DFT results

Nd₃GeS₂ (Immm), (010) surface by r²SCAN -> electron work function 2.83 eV
Mg₈GeSb (Pmmm), (103) surface by r2SCAN+rVV10 -> electron work function 3.44 eV
La5CuBi3 (P63/mcm), (10-10) surface by GGA-PBEsol -> electron work function 3.54 eV
HgCd₂ (P6₃/mmc), (10-12) surface by r2SCAN+rVV10 -> electron work function 4.20 eV
Mg₂Au (P4/nmm), (111) surface by r²SCAN -> electron work function 3.96 eV
Y₂ZrN₃ (P-3m1), (01-12) surface by r²SCAN -> electron work function 1.74 eV
TaNiB₂ (C2/m), (11-2) surface, without spin polarization by GGA-PBEsol -> electron work function 4.95 eV
SrGe₈ (P-3m1), (01-11) surface by r²SCAN -> electron work function 4.50 eV
Li2MgGa (R-3m), (0001) surface by r²SCAN -> electron work function 2.92 eV
Sc₅Si₂S₃ (C2/m), (001) surface by r²SCAN -> electron work function 3.41 eV
MoNiB₂ (Pnma), (101) surface, without spin polarization by r²SCAN -> electron work function 4.58 eV
ZrNb₃O₆ (P6₃22), (11-22) surface by r²SCAN -> electron work function 3.51 eV
HfZrCu (Fmmm), (110) surface by r²SCAN -> electron work function 3.24 eV
RbZn2Sb2 (I4/mmm), (103) surface by r²SCAN -> electron work function 4.11 eV
CaPd₄As₂ (P4₂/mnm), (100) surface by r²SCAN -> electron work function 3.32 eV
cubic ReO₃ (Pm-3m), (211) surface by r²SCAN -> electron work function 5.84 eV [measured: ReO3 (Pm-3m): work function 6.75 eV (polycrystalline thin film)]
A15 W3Si (Pm-3n), (100) surface by r²SCAN -> electron work function 4.54 eV
half-Heusler HfRhBi, (110) surface by r2SCAN+rVV10 -> electron work function 4.02 eV
Ta₆InSb (Pm-3), (221) surface by GGA-PBEsol -> electron work function 4.04 eV
CaPrCo4P4 (P4/mmm), (103) surface by r²SCAN -> electron work function 3.73 eV
TbFe6Sn4 (R-3m), (02-21) surface by r²SCAN -> electron work function 4.13 eV
Sc₂TcCo (Fm-3m), (311) surface by r2SCAN+rVV10 -> electron work function 3.44 eV
Ba₄LaO₅ (I4), (130) surface by r²SCAN -> electron work function 2.69 eV
Fe₈Co₃Cu (P4/mmm), (113) surface by r²SCAN -> electron work function 4.85 eV